Simulation summary

| compound | space group | case | method | result |
|---|---|---|---|---|
| Li₂Pd | No. 166 | - | optB86b-vdW | net magnetic moment μ 0.00 μB/atom |
| TlBiNiMnO₆ | No. 7 | - | r²SCAN+U | rigidity modulus 75 GPa; Young's modulus 196 GPa |
| W₂TeSeS₂ | No. 38 | - | Boltzmann equation in r²SCAN+rVV10 | fraction of the phonon thermal conductivity carried by interband tunneling at 300 K (r2SCAN BTE) 0.68 %; mean relative phonon linewidth at 300 K (BTE, r2SCAN) 0.22 %; isotropically averaged lattice contribution to the thermal conductivity at 300 K (vdW-corrected r2SCAN) 29.02 W/mK |
| BaNbO3 | P63/mmc | - | DFT-r2SCAN | rigidity modulus 75 GPa; Young's modulus 193 GPa |
| Zn₃ZrTi₂N₆ | No. 9 | - | r²SCANh | net magnetic moment μ 0.00 μB/atom |
| Cu7Al | Fm-3m | (100) surface | DFT-r2SCAN | surface energy per unit area 1.73 J/m² |
| La₆Ga₂₄Sb₂₉ | No. 164 | - | DFT-r2SCAN | rigidity modulus 30 GPa; Young's modulus 76 GPa |
| GaSiTe | R-3m | scheme: MBD-FI, parts: layers | the tool for HSE06 with many-body dispersion | HSE06 interlayer binding energy without van der Waals correction -1.9 meV Å⁻² |
| YMg₉ | No. 65 | - | DFT-r2SCAN | volume per atom 23.7 Å³/atom |
| MgSb₂ | No. 98 | temperature: 900, bands: hse06, carriers: electrons, doping: 19 | AMSET without the carriers' screening of phonons (r²SCAN's bands fitted to HSE06's, with spin-orbit coupling) | S (AMSET, n_e = 10¹⁹ cm⁻³, T = 900 K) -442 uV/K; AMSET power factor at 900 K and optimal electron doping 64.5 μW/(cm K²); maximum n-type power factor along the best axis at 900 K (AMSET) 79.9 μW/(cm K²); best-to-worst-axis S²σ ratio at 900 K from AMSET, at the electron concentration that maximizes the best-axis S²σ 2.4; peak dimensionless figure of merit for electron carriers at 900 K with an assumed phonon thermal conductivity κ_ph 2.08 |
| Ca₃LaIr | No. 123 | - | DFT-r2SCAN | volume per atom 36.0 Å³/atom |
| Y₂MgHf₆O₁₆ | No. 148 | - | DFT-r2SCAN | volume per atom 12.0 Å³/atom |
| ordered Hf₀.₅Zr₀.₅Cl₄ | No. 3 | - | r²SCAN+rVV10 | maximum M_2 (longitudinal acoustic mode) 109.77 10⁻¹⁵ s³/kg; maximum n⁷p²/(ρv) for Brillouin scattering 955 10⁻⁹ m² s/kg; pressure derivative of the average refractive index (dn/dP) 71.66 10⁻³ per GPa; largest stress-optical coefficient 32.71 per TPa |
| Ba4Sr3LaPt2 | C2 | (11-1) surface | DFT-r2SCAN | surface energy per unit area 0.43 J/m² |
| Zn₄SbPI₂ | No. 121 | - | r²SCAN+rVV10 | net magnetic moment μ 0.00 μB/atom |
| CaZnAlSbO₆ (101) surface | No. 86 | - | DFT-r2SCAN | surface energy per unit area 1.66 J/m² |